r2SCAN predicts that GaInCu2Te4 (I-4) (biaxially strained by +1.5% in the (110) plane) has a strain energy Es of 3.950 meV per atom and a ⟨σ∥⟩ (tension positive) of 1.445 GPa. r²SCAN+D3(BJ)-ATM+SOC gives InScRb2I4Br2 (P-1) an average volume per atom of 41.1 A^3/atom. PBEsol predicts that Ti2CSi (Imm2) (remark: doubtful: the cells may differ in a second way, such as a distortion that only some of them made, so their differences needn't come from the stated change) has a room-temperature resistivity of 68.9 μΩ cm. PBEsol predicts that wurtzite ZnS (biaxially strained by +1% in the (10-10) plane) has a strain energy Es of 1.448 meV per atom and a ⟨σ∥⟩ (tension positive) of 1.388 GPa.